Q: What does r²SCAN give for neutral Zn_Cd in Cd1 Mg1 O3 Zn1 [P6₃mc] (cell size N_atoms = 48)?
A: The calculated maximum gap around the Fermi energy is 1.072 eV and the calculated occupied-unoccupied gap is 1.072 eV.

Task: estimate the GGA-PBEsol result for Hg_Al (site 3 of 3) in Al3 As3 Ga4 P4 [Cm] (1/9 substitution).
Answer: calculated maximum gap around the Fermi energy 1.123 eV and calculated occupied-unoccupied gap 0.000 eV

Q: What does HSE12 give for FeSeS [P21/c]?
A: The calculated maximum gap around the Fermi energy is 2.756 eV and the calculated occupied-unoccupied gap is 2.756 eV.

Task: estimate the MGGAC result for CaY2ZrO6 [R3].
Answer: calculated maximum gap around the Fermi energy 5.379 eV and calculated occupied-unoccupied gap 5.379 eV

Task: estimate the CAM-B3LYP result for thortveitite-type In₂Si₂O₇.
Answer: calculated maximum gap around the Fermi energy 8.028 eV and calculated occupied-unoccupied gap 8.028 eV

Q: What does HSE give for Cr1 F6 Fe1 Tl2 [I4/mmm]?
A: The calculated maximum gap around the Fermi energy is 2.573 eV, the calculated occupied-unoccupied gap is 2.573 eV and the maximum spin magnetic moment on a single atom is 3.727 Bohr magnetons.

Q: What does HSE give for P_Bi in α-BiFeO₃ (1/8 substitution)?
A: The calculated maximum gap around the Fermi energy is 3.032 eV, the calculated occupied-unoccupied gap is 3.032 eV, the net spin magnetisation per cell is 0.000 Bohr magnetons and the maximum spin magnetic moment on a single atom is 4.084 Bohr magnetons.

Q: What does TASK give for a neutral P vacancy (site 7 of 7) in Ga8P7As [Cm] (32-atom cell)?
A: The calculated maximum gap around the Fermi energy is 0.207 eV and the calculated occupied-unoccupied gap is 0.000 eV.

Task: estimate the evGW0@r2SCAN result for As_P in Hg1 K2 P2 Rb2 [R-3m] (1/8 substitution).
Answer: calculated maximum gap around the Fermi energy 1.849 eV and calculated occupied-unoccupied gap 1.849 eV

Q: What does r²SCAN give for Cu substituting for Zn in ZnIn2S2Se2 [P1] (1 in 5)?
A: The calculated maximum gap around the Fermi energy is 1.261 eV and the calculated occupied-unoccupied gap is 0.067 eV.

Task: estimate the HSE result for neutral V_Cl (site 2 of 2) in Cl5 Cs2 Nb1 O1 [I4mm] (cell size N_atoms = 36).
Answer: calculated maximum gap around the Fermi energy 2.938 eV, net spin magnetisation per cell 1 Bohr magnetons and maximum spin magnetic moment on a single atom 0.389 Bohr magnetons

Q: What does GW (G0W0 from HSE06) give for P substituting for O (6-fold site) in A-type Y2O3 [P-3m1] (1 in 18)?
A: The calculated maximum gap around the Fermi energy is 2.646 eV and the calculated occupied-unoccupied gap is 1.683 eV.
Measurements on undoped Y2O3 (Ia-3) find a band gap of 5.6 eV (approximate).

Task: estimate the HSE result for Mn substituting for Rh in YRhF6 [R-3] (1 in 4) (remark: doubtful: it relaxed to a cell whose proportions differ from the given one's by over 8%).
Answer: calculated maximum gap around the Fermi energy 2.926 eV, calculated occupied-unoccupied gap 2.926 eV, net spin magnetisation per cell 4 Bohr magnetons and maximum spin magnetic moment on a single atom 3.496 Bohr magnetons

Task: estimate the DSH result for Li2CaMgCl6 [R3].
Answer: calculated maximum gap around the Fermi energy 8.976 eV and calculated occupied-unoccupied gap 8.976 eV

Q: What does HSE12 give for Ti substituting for Sn in chalcopyrite ZnSnAs2 [I-42d] (25% Ti)?
A: The calculated maximum gap around the Fermi energy is 1.460 eV and the calculated occupied-unoccupied gap is 1.460 eV.
Experimentally, undoped ZnSnAs2 (I-42d) has a band gap of 0.67 eV.

Q: What does DD-RSH-CAM give for Li substituting for Na in Na2ZnSn2S6 [Fdd2] (1 in 8)?
A: The calculated maximum gap around the Fermi energy is 3.735 eV and the calculated occupied-unoccupied gap is 3.735 eV.
In the lab, undoped Na2ZnSn2S6 (orthorhombic, Fdd2) shows a band gap of 2.71 eV.